First-principles data

compound & symmetry & system & functional & remark & result \\
\hline
SnAlCuS₄ & I4̄, #82 & - & hybrid DFT (HSE06) & - & calculated min. direct gap 2.434 eV \\
AlOsMn & P4/nmm, #129 & - & DFT (r2SCAN) & - & DOS near EF (about ±0.2 eV) 0.826 states/eV per atom; VRH shear modulus G 146.9 GPa; VRH Young's modulus 370.6 GPa; single-crystal elastic constant C11 416.0 GPa; single-crystal elastic constant C12 176.8 GPa; single-crystal elastic constant C13 205.2 GPa \\
Ga5P4Sb & R3m & - & DFT-PBEsol & - & formation enthalpy -0.30 eV/atom \\
SbTe₅ & P2/m, #10 & +1% equibiaxial strain in (001) & hybrid DFT (HSE06) & - & lowest zone-centre optic mode frequency (negative when imaginary) -67.87 cm⁻¹ \\
Ga₂In₃As₄Sb & R3m, #160 & - & DFT-PBEsol & - & lowest zone-centre optic mode frequency (negative when imaginary) 27.35 cm⁻¹ \\
Nb2W2CN3 & Pm & - & hybrid DFT (HSE06) & - & calculated electronic band gap 0.00 eV \\
TlLi₃ & Fm3̄m, #225 & +1% equibiaxial strain in (111) & DFT-PBEsol & - & lowest zone-centre optic mode frequency (negative when imaginary) 180.3 cm⁻¹ \\
Y2In2GaN5 & R-3m & -0.75% biaxial strain in the (10-10) plane & DFT (r2SCAN) & without LO-TO splitting & highest optical phonon frequency at Γ 605 cm⁻¹ \\
Pt₂ZnBaO₆ & Amm2, #38 & - & DFT (r2SCAN) & - & mean nearest-neighbor separation 2.083 Å; cell length a 7.565 Å; b-axis lattice constant 3.217 Å \\
AgScOSe & P4/nmm, #129 & - & DFT-PBEsol & - & cell volume per atom 16.1 Å^3/atom \\
Ca2Pt2Cd & Immm & - & AM05 & doubtful: it includes the strain energy of another functional's geometry & formation enthalpy -0.73 eV/atom \\
Sn₈AuAgIr₂ & I4/mmm, #139 & - & PET-OMat-S (machine-learned potential) & - & aggregate shear-wave velocity VS 1.244 km/s; Debye temperature (elastic) 145.5 K \\